DFT results

At the ωB97M-V//r²SCAN+rVV10 level, the etch step *HfCl3 + HF(g) → *HfCl3-F + H (on 1 O) (HF splitting its H-F bond) on chlorinated m-HfO2(-111) with Cl coverages of 2.3 nm⁻² terminal and 6.9 nm⁻² bridging (1.31 nm^2 surface supercell) (remark: not checked against measurements; includes the strain of a crowded layer) shows an activation energy from the adsorbed state of 1.16 eV, a transition-state energy vs. reactants at infinite separation of 0.82 eV and a transition-state energy relative to the final state, ETS − EFS of 0.39 eV.
At the RPBE//r²SCAN+rVV10 level, the reaction OH* + CF3COOH → O2CCF3* + H2O (surface group's replacement) on hydroxylated MgO(111), with 13.1 bridging OH per nm² (0.91 nm² cell) (remark: not checked against measurements; a barrierless path may exist; a higher saddle may lie on the way; a lower path may exist; the saddle covers only a later part of the step; the saddle may be that of another motion) shows an Ea (relative to the path's starting point) of 0.59 eV, a saddle-point energy relative to the separated reactants of 0.06 eV and a backward barrier from an intermediate of 0.39 eV.
At the optB88-vdW//r²SCAN+rVV10 level, the reaction O-H* + MoO2(acac)2 → O-MoO2(acac)* + Hacac (MoO2(acac)2 = bis(acetylacetonato)dioxomolybdenum) on amorphous MoO3 with an OH density of 4.1 nm⁻², as a model of native Mo oxide (simulation cell cross-section 1.46 nm²) (remark: r2SCAN+rVV10 missed its lab check on barriers; from a constrained structure, not a true saddle; one patch of a glass that a learned potential made) shows an activation barrier from the adsorbed state of 1.77 eV and an ETS − E(separated reactants) of -0.16 eV.
At the RPBE//r²SCAN+rVV10 level, the reaction OH* + aniline → NHPh* + H2O (surface group's replacement) on hydroxylated bixbyite In2O3(111) surface with a bridging OH density of 3.4 nm⁻² (periodic surface cell, 1.78 nm²) (remark: not checked against measurements; a higher saddle may lie on the way; the product isn't quite the equation's) shows an activation energy from the adsorbed state of 0.02 eV, a saddle-point energy relative to the separated reactants of 0.24 eV, a ΔE‡_rev (adsorbed products) of 0.00 eV and an overall energy barrier including desorption (largest rise from any state to a later one) of 0.84 eV.
At the ωB97M-V//r²SCAN+rVV10 level, the reaction O-Zr(C5H5)(NMe2)2* + NH3 → O-Zr(C5H5)(NH2)(NMe2)* + HNMe2 (co-reactant's ligand exchange; following O-H* + ZrCp(NMe2)3 → O-Zr(C5H5)(NMe2)2* + HNMe2; the grafted Zr is bonded to one O of the surface) on low-cristobalite SiO2(101) with 4.9 single silanol groups per square nanometre (periodic surface cell, 1.63 nm²) (remark: r2SCAN+rVV10 missed its lab check on barriers; a barrierless path may exist; a higher saddle may lie on the way; a lower path may exist; other bonds change too) shows an activation energy from an intermediate of 1.41 eV, a saddle-point energy relative to the separated reactants of -0.09 eV, a backward barrier from an intermediate of 0.30 eV and an overall energy barrier including desorption (largest rise from any state to a later one) of 1.69 eV.
At the RPBE//r²SCAN+rVV10 level, the etch step Cl(g) → Cl (on its neighbour Si), with the surface's Ge-Si (the named bond) parted (the first reaction of Cl• near the Ge-Si dimer bond of (*Si)2(*SiCl)GeCl; Ge in place of the reacting Si atom) on Si(100)-(2×1), with one Cl on each dimer atom (1.18 nm² cell) (remark: r2SCAN+rVV10 missed its lab check on barriers; another bond may react more easily; its electronic state is in doubt; semilocal DFT tends to lower or remove radicals' barriers; the etchant has already bound at the start; the path was followed in a higher electronic state; the saddle may be that of another motion) shows an activation barrier from an intermediate of 0.23 eV.
At the rev-vdW-DF2//r²SCAN+rVV10 level, the reaction SiH3(NSi2H6) → SiH3* + NSi2H6* on bare W(110) slab (simulation cell cross-section 1.13 nm²) (remark: r2SCAN+rVV10 missed its lab check on barriers) shows an activation barrier from the adsorbed state of 0.54 eV and an ETS − E(separated reactants) of -5.45 eV.
At the HSE06-D3(BJ)//r²SCAN+rVV10 level, the reaction GeH4(g) + Cl* → H* + GeH3Cl(g) (exchange with a surface group; the two bonds swap partners) at a surface Ge atom on chlorine-terminated Ge(001)-2×1 surface (periodic surface cell, 2.56 nm²) (remark: not checked against measurements) shows an activation energy from the adsorbed state of 1.22 eV, a saddle-point energy relative to the separated reactants of 1.03 eV, a ΔE‡_rev (adsorbed products) of 1.30 eV and an overall energy barrier including desorption (largest rise from any state to a later one) of 1.22 eV.
At the rev-vdW-DF2//r²SCAN+rVV10 level, the reaction F* + SiMe3(NMe2) → NMe2* + SiMe3F (SiMe3(NMe2) = (dimethylamino)trimethylsilane) on amorphous Al2O3 surface with 7.2 F atoms per nm² (simulation cell cross-section 1.11 nm²) (remark: r2SCAN+rVV10 missed its lab check on barriers; one patch of a glass that a learned potential made; other bonds change too; the slab has a lower form) shows an activation barrier from the adsorbed state of 1.80 eV and an ETS − E(separated reactants) of 0.03 eV.
According to optB88-vdW//r²SCAN+rVV10, the reaction MoCl5 → MoCl5* (between the inhibitors) at a full inhibitor layer of 1-hexyne (bound by BuCCH → C6H9* + ½ H2; 5.9 per nm²), less one molecule per cell, on bare Mo(110) slab (simulation cell cross-section 1.54 nm²) (remark: not checked against measurements; the adsorbed precursor is ionized, so this holds only at about one per cell; the top may be a constrained point on the way into the layer) has an activation barrier from the adsorbed state of 0.69 eV.
At the rev-vdW-DF2//r²SCAN+rVV10 level, the reaction NH2* + BuPO3H2 → O2P(OH)Bu* + NH3 (BuPO3H2 = butylphosphonic acid) on AlN(0001) with 0.75 ML NH2 + 0.25 ML NH3 on the surface Al atoms (simulation cell cross-section 1.00 nm²) (remark: r2SCAN+rVV10 missed its lab check on barriers; a higher saddle may lie on the way; the polar slab has an unscreened field) shows an activation barrier from the adsorbed state of 3.04 eV and an ETS − E(separated reactants) of 2.09 eV.
At the RPBE//r²SCAN+rVV10 level, the reaction H* + H* → H2(g) (recombinative desorption) at neighbouring atoms of two dimers in one row (Si-H and Si-H) on Si(001)-2×1:H with one Ga substituent at the partner site of the first atom's dimer (no H bonded to Ga, surface unit cell of 2.36 nm²) (remark: r2SCAN+rVV10 missed its lab check on barriers) shows an Ea of 2.06 eV, a ΔE‡_rev (adsorbed products) of 0.00 eV and an overall energy barrier including desorption (largest rise from any state to a later one) of 2.06 eV.
At the r²SCAN+rVV10 level, the etch step ClF3(g) → Cl (on 2 Ru) + F (on 1 Ru) + 2 F (each on 2 Ru) (ClF3 breaking its Cl-F bond) on Ru (10-10) surface, no adsorbates (0.92 nm^2 surface supercell) (remark: not checked against measurements; no saddle was found; r2SCAN+rVV10's magnetism here may be an artefact) shows an activation barrier from the start of the path of 0.00 eV.
At the HSE06-D3(BJ)//r²SCAN+rVV10 level, the reaction N-H* + SiH(NMe2)3 → N-Si(NMe2)3* + H2 (SiH(NMe2)3 = tris(dimethylamino)silane) on amorphous Si3N4 film surface with NH2 and NH site densities of 4.3 and 4.3 nm⁻², respectively (simulation cell cross-section 1.16 nm²) (remark: r2SCAN+rVV10 missed its lab check on barriers; its edge-sharing tetrahedra may be unusually reactive; one patch of a glass that a learned potential made; the adsorbed and transition states count from slightly different forms of the surface; the slab has a lower form) shows an activation barrier from the adsorbed state of 1.91 eV.
According to r²SCAN+rVV10, the etch step CH3Cl(g) → CH3 (on 3 Re) + Cl (on 3 Re) (CH3Cl breaking its C-Cl bond) on Re (0001) surface, no adsorbates (1.05 nm^2 surface supercell) (remark: not checked against measurements) has an activation energy from the adsorbed state of 0.47 eV, a transition-state energy vs. reactants at infinite separation of -0.25 eV, a transition-state energy relative to the final state, ETS − EFS of 2.85 eV and an overall activation energy, taken as the largest climb from any state to a later one of 0.47 eV.
At the rev-vdW-DF2//r²SCAN+rVV10 level, the reaction PH2* → PH* + H* (decomposition of an adsorbed fragment; the group's H moves to a surface Si atom that is two bonds from its site, and its P atom bonds to a surface Si atom that is bonded to its site) at the two atoms of one dimer (Si-PH2 and Si-H) on Si(001)-2×1 surface with a single subsurface Ge atom beneath the reactive site, otherwise clean (periodic surface cell, 2.36 nm²) (remark: r2SCAN+rVV10 missed its lab check on barriers; a bare dimer is flat rather than buckled in some state) shows an Ea of 0.94 eV and a reverse barrier height Eb,rev of 0.83 eV.
At the r²SCAN+rVV10 level, the reaction Mg(C5H5)2(g) + NH2* → NH(MgC5H5)* + C5H6(g) (exchange with a surface group; the two bonds swap partners) at a surface Ga atom on otherwise clean Al0.25Ga0.75N(10-10) surface (neighbouring N atom carrying H, lateral cell area 1.29 nm²) (remark: not checked against measurements; a higher saddle may lie on the way; crowded by its periodic images; one random arrangement of the alloy; the saddle covers only a later part of the step) shows an Ea (relative to the path's starting point) of 1.71 eV, a saddle-point energy relative to the separated reactants of -1.78 eV and a ΔE‡_rev (adsorbed products) of 0.57 eV.
According to rev-vdW-DF2//r²SCAN+rVV10, the etch step HCl(g) → Cl (on 1 Si) + H (on 1 Co and 1 Si) (HCl breaking its H-Cl bond) on bare (111) face of CoSi2 whose outermost trilayer is Si–Co–Si (1.10 nm^2 surface supercell) (remark: not checked against measurements) has an activation energy from the adsorbed state of 0.25 eV, a transition-state energy vs. reactants at infinite separation of 0.04 eV and a transition-state energy relative to the final state, ETS − EFS of 1.42 eV.
At the rev-vdW-DF2//r²SCAN+rVV10 level, the reaction O-H* + Ru(C6H6)(chd) → O-Ru(C6H6)(chd·H)* (Ru(C6H6)(chd) = (benzene)(1,3-cyclohexadiene)ruthenium) on model native oxide of W: a-WO3, 4.1 OH nm⁻² (simulation cell cross-section 1.46 nm²) (remark: r2SCAN+rVV10 missed its lab check on barriers; a lower path may exist; one patch of a glass that a learned potential made; the saddle may be that of another motion) shows an activation barrier from the adsorbed state of 0.34 eV and an ETS − E(separated reactants) of -0.52 eV.
At the r²SCAN+rVV10 level, the ligand transfer O* + Hhfac → O-H* + hfac*, which hands hfac to a top Cu atom (originally bonded to 1 O) on bare Cu2O(111) (1.24 nm² cell) (remark: not checked against measurements; no saddle was found) shows an activation barrier from the start of the path of 0.00 eV.
At the RPBE//r²SCAN+rVV10 level, the reaction H* + H* → H2(g) (recombinative desorption) at neighbouring atoms of two dimers in one row (Si-H and Si-H) on otherwise clean silicon(001)-2×1 with one carbon atom bonded to the first atom as its dimer partner (periodic surface cell, 2.36 nm²) (remark: r2SCAN+rVV10 missed its lab check on barriers) shows an Ea of 1.97 eV and a ΔE‡_rev (adsorbed products) of 0.60 eV.
At the r²SCAN+rVV10 level, the reaction O-H* + SiH2Cl2 → O-SiH2Cl* + HCl (first ligand exchange) on hydroxylated wurtzite ZnO(0001), with 5.6 bridging OH per nm² (1.08 nm² cell) (remark: this method missed its lab check on barriers; a more strongly bound state lies off this path; the polar slab has an unscreened field; the products lie above the transition state; the saddle covers only part of the step) shows an activation energy from the adsorbed state of 0.35 eV.
At the HSE06-D3(BJ)//r²SCAN+rVV10 level, the ligand transfer F* + BCl3 → Cl* + BFCl2, which hands Cl to a top In atom (originally bonded to 6 F) on InF3(01-12) (1.17 nm^2 surface supercell) (remark: r2SCAN+rVV10 missed its lab check on barriers; a lower path may exist; the saddle may be that of another motion) shows an activation energy from the adsorbed state of 0.17 eV, a transition-state energy vs. reactants at infinite separation of -0.35 eV, a backward barrier from an intermediate of 0.91 eV and an overall barrier including desorption (largest rise from any state to a later one) of 0.28 eV.
At the r²SCAN+rVV10 level, the ligand transfer F* + Hhfac → hfac* + HF, which hands hfac to a top Zr atom (originally bonded to 6 F) on (100)-oriented β-ZrF4 surface (1.54 nm^2 surface supercell) (remark: this method missed its lab check on barriers) shows an activation energy from the adsorbed state of 0.60 eV, a transition-state energy vs. reactants at infinite separation of -0.84 eV, a barrier for the reverse step, starting from the adsorbed products of 0.38 eV and an overall barrier including desorption (largest rise from any state to a later one) of 0.81 eV.